Simulation summary

Cd3Se2Te in P3m1 / DFT-r2SCAN (remark: without LO-TO splitting) / ω_max(Γ) 189 cm⁻¹
BeAl2SiP4 in I-42m / DFT-PBEsol / electron effective mass 0.35 m0